compound & space group & system & functional & remark & result \\
\hline
InAlN₂ & No. 8 & [100] axis strained by +3%, remaining dimensions unchanged & RPBE & - & energy relative to the unstrained structure 8.832 meV/atom; tension-positive uniaxial stress 7.105 GPa \\
TaWTi₂N₄ & No. 156 & [0001] axis strained by +2.4%, remaining dimensions unchanged & CHGNet 0.3.0 (machine-learned potential) & - & energy relative to the unstrained structure 8.339 meV/atom; tension-positive uniaxial stress 10.74 GPa \\
Cs2NaFeF6 & Fm-3m & -4.5% biaxial strain in the (001) plane, other dimensions held & PBEsol & doubtful & energy relative to the unstrained structure 26.12 meV/atom \\
Al2PAs & R3m & +2.4% biaxial strain in the (0001) plane, other dimensions held & PBE & - & energy relative to the unstrained structure 13.86 meV/atom; mean in-plane stress σ_∥ (positive = tensile) 4.014 GPa \\
Y₂ScInN₄ & No. 12 & +2.4% uniaxial strain parallel to [001] & PET-MAD-S 1.6+D3(BJ) (machine-learned potential) & - & energy relative to the unstrained structure 5.969 meV/atom; tension-positive uniaxial stress 5.985 GPa \\
YLuTa₂O₈ & No. 3 & +3% (001) biaxial strain, out-of-plane dimension fixed & MACE-MPA-0 (machine-learned potential) & - & energy relative to the unstrained structure 16.99 meV/atom; mean in-plane stress σ_∥ (positive = tensile) 7.300 GPa \\
niobium phosphide & No. 109 & under biaxial strain of -1% in the (001) plane & PET-MAD-S 1.6 (machine-learned potential) & - & energy relative to the unstrained structure 3.158 meV/atom; mean in-plane stress σ_∥ (positive = tensile) -3.199 GPa \\
WMoO6 & Pmma & +2% biaxial strain in the (100) plane & PET-OMat-S (machine-learned potential) & - & energy relative to the unstrained structure 13.19 meV/atom; mean in-plane stress σ_∥ (positive = tensile) 6.892 GPa \\
AgCuMn₂Sb₂ & No. 115 & under biaxial strain of +1.5% in the (001) plane & MACE-MPA-0 (machine-learned potential) & - & energy relative to the unstrained structure 1.648 meV/atom; mean in-plane stress σ_∥ (positive = tensile) 0.911 GPa \\
ScGa₃Al₂N₆ & No. 8 & [100] axis strained by +1.5%, remaining dimensions unchanged & PET-OMAD-S (machine-learned potential) & - & energy relative to the unstrained structure 2.225 meV/atom; tension-positive uniaxial stress 4.099 GPa \\
Hg₂STe & No. 156 & +2% uniaxial strain parallel to [0001] & Stillinger-Weber (force field) & - & energy relative to the unstrained structure 1.966 meV/atom; tension-positive uniaxial stress 1.092 GPa \\
HgZnSeTe & No. 160 & under biaxial strain of -1% in the (101̄0) plane & Stillinger-Weber (force field) & - & energy relative to the unstrained structure 1.415 meV/atom; mean in-plane stress σ_∥ (positive = tensile) -0.829 GPa \\